1. MoOCl4 adsorbed on Mo(321) with a precoverage of 7.2 CH3 nm⁻², surface cell area 1.11 nm²: rev-vdW-DF2 (remark: the layer rearranges into a higher form than its reference, and a lower one may exist; the search may have missed a lower arrangement of the layer) shortest Mo(adsorbate)–Mo(surface) bond length 2.62 Å, shortest Cl–Mo bond length between adsorbate and surface 2.47 Å, shortest O–Mo bond length between adsorbate and surface 2.06 Å, longest Mo-Cl bond length in the adsorbate 2.47 Å, Mo–O bond length in the adsorbate 2.05 Å